compound & space group & functional & shear modulus [GPa] & Young's modulus [GPa] & Poisson ratio & density [g/cm³] & hydrostatic bulk modulus [GPa] & universal anisotropy index & experiment \\
\hline
Ni$_{2}$LaP$_{2}$ & I4/mmm, #139 & r2SCAN & 49.9 & 129 & 0.29 & 6.59 & 89.3 & 3.2 & - \\
Tl$_{18}$ZnNa$_{14}$K$_{6}$ & Pm-3, #200 & r2SCAN & 14.3 & 34.3 & 0.20 & 6.04 & 19.1 & 0.03 & - \\
ordered SrSn$_{0.25}$Si$_{0.75}$ & Pmm2, #25 & r2SCAN & 30.9 & 75.0 & 0.21 & 3.89 & 43.3 & 0.21 & - \\
VNb$_{2}$Sr$_{3}$O$_{9}$ & P-3m1, #164 & r²SCAN+U & 96.6 & 241 & 0.25 & 5.55 & 159 & 0.15 & - \\
zinc borate phosphate (Zn$_{3}$(BO$_{3}$)(PO$_{4}$)) & Cm, #8 & r2SCAN & 37.8 & 101 & 0.34 & 4.42 & 103 & 1.3 & density 4.442 g/cm³ (monoclinic, calculated from X-ray cell) \\
V$_{2}$MgO$_{4}$ & I4$_{1}$/a, #88 & r²SCAN+U & 70.8 & 187 & 0.32 & 4.22 & 176 & 0.39 & V2MgO4 (spinel, Fd-3m): density 4.246 g/cm³ (X-ray density) \\
BaCuAu & P-6m2 & r2SCAN & 20.8 & 54.9 & 0.32 & 8.32 & 48.7 & 0.17 & - \\
CdBeTe2 & Pmc21 & r²SCAN+rVV10 & 22.8 & 59.3 & 0.30 & 5.59 & 49.8 & 0.26 & - \\
CsRbCd$_{2}$Sb$_{2}$ & P$\bar{3}$m1 & r²SCAN+rVV10 & 16.6 & 40.8 & 0.23 & 5.00 & 21.4 & 1.0 & - \\
C$_{7}$H$_{4}$FeN$_{3}$O$_{2}$S$_{2}$ & P-1, #2 & r²SCAN+rVV10 & 4.9 & 12.9 & 0.33 & 1.99 & 11.9 & 4.5 & - \\
Pd$_{4}$Mg$_{3}$As & R-3m, #166 & r2SCAN & 29.1 & 80.5 & 0.38 & 7.63 & 114 & 3.7 & - \\
CrPd2Si3 & Pmc21 & r2SCAN & 86.2 & 223 & 0.29 & 7.06 & 177 & 0.81 & - \\
ZrRh$_{3}$Ba$_{4}$O$_{12}$ & R-3m, #166 & r2SCAN & 49.5 & 132 & 0.33 & 6.79 & 129 & 0.78 & - \\
Ir$_{2}$NiMn & P4/mmm, #123 & r2SCAN & 145 & 367 & 0.27 & 16 & 263 & 0.74 & - \\
Cu2Cr3HfS8 & Pmna & r2SCAN & 40.1 & 105 & 0.31 & 4.78 & 92.9 & 0.04 & - \\
Pb$_{4}$AgO$_{4}$Cl & P4/n, #85 & r²SCAN+rVV10 & 15.1 & 37.5 & 0.24 & 8.27 & 23.6 & 1.0 & - \\
Sc$_{2}$K$_{2}$TeS$_{6}$ & C2/m, #12 & r²SCAN+rVV10 & 26.2 & 65.1 & 0.24 & 2.93 & 40.6 & 0.99 & - \\
InPd$_{5}$S & P4/mmm, #123 & r2SCAN & 40.5 & 112 & 0.38 & 10.2 & 155 & 0.78 & - \\
AuYTe$_{2}$ & Ima2, #46 & r²SCAN+rVV10 & 28.5 & 72.0 & 0.26 & 8.19 & 48.2 & 0.96 & - \\
CuBa$_{2}$Si$_{2}$O$_{7}$ & P-42$_{1}$m, #113 & r2SCAN & 43.0 & 112 & 0.30 & 4.59 & 91.7 & 0.18 & - \\
Yb2MgSi2 & P4/mbm & r2SCAN & 51.7 & 121 & 0.18 & 6.52 & 62.3 & 0.63 & - \\
In$_{5}$AgSe$_{4}$S$_{4}$ & P-42m, #111 & r²SCAN+rVV10 & 14.9 & 39.1 & 0.31 & 4.99 & 33.6 & 1.4 & - \\
Ga$_{4}$Pd$_{3}$IrY$_{2}$ & P-4m2, #115 & r2SCAN & 28.7 & 80.0 & 0.40 & 8.86 & 128 & 0.94 & - \\
Ag$_{2}$BaGeF$_{8}$ & P2/m, #10 & r2SCAN & 11.7 & 32.1 & 0.37 & 5.22 & 31.9 & 4.4 & - \\